DFT results

| Formula | Symmetry | Theory | Result |
|---|---|---|---|
| CoNpI6 | C2/m, No. 12 | r2SCAN+U+rVV10 shifted to the HSE06 gap | refractive index at 589 nm (at 31° from a) 2.43; refractive index at 589 nm (at 32° from c) 2.59; refractive index at 589 nm (at 45° from b) 2.60 |
| NaBiMgS3 | P21/m | r2SCAN shifted to the HSE06 gap | calculated onset above band gap 0.23 eV; onset of direct absorption at 10 per μm 3.13 eV; direct absorption at 589 nm 0.00 per μm; efficiency of an ideal solar cell 0.5 μm thick by direct absorption 10.1 % |